Calculated properties

With HSE06, we obtain for a neutral Ta vacancy (14-fold site) in Ta8Ir (I4/mmm) (27-atom cell, Ta-rich) (remark: doubtful: it includes the strain energy of another functional's geometry) a defect formation energy of 4.02 eV.
With LDA, we obtain for CaRu2S5O (Cm) (remark: doubtful: it includes the strain energy of another functional's geometry) a formation energy from the elements of -1.03 eV atom⁻¹.